compound  space group  system  method  result
Ba7Al4Ge9  Fmm2  -  r2SCAN+rVV10  ΔH_f -0.64 eV/atom
cubic antiperovskite K3OBr  -  -  r2SCAN+rVV10  density 2.59 g/cm3; signed distance to the hull of all other phases (positive above) 3 meV per atom; cohesive energy (E_coh) 2.94 eV/atom
La3PbSn6  Cmmm  -  r2SCAN meta-GGA  rigidity modulus 30 GPa; elastic modulus (E) 76 GPa
Tm2S3  P21/m  Sr on Tm's site  the study of a defect (r2SCAN, against HSE06's band edges, with one trapped carrier's self-interaction removed)  ΔH_f of the defect at E_F = E_VBM + E_g/2 in its most favorable growth limit 0.46 eV